Simulation summary

[LDA] P5 Ti1 Y4 [I4/m, tetragonal]: electronic density of states near the Fermi level (within about 0.2 eV) = 0.306 states/eV per atom